Computed values

trisilylamine adsorbed on hydroxylated bixbyite In2O3(111), with 3.4 bridging OH per nm², coverage 0.56 per nm², reacted: split into Si3NH8 (on O) and H (on O), 1 Si-H bond opened / RPBE-D3//r2SCAN+rVV10 (remark: not checked against measurements; electrons probably enter the slab's conduction band, so it's sensitive to the cell and method; other products may be lower) / reactive adsorption energy relative to the gas-phase molecule (negative = exothermic): -2.15 eV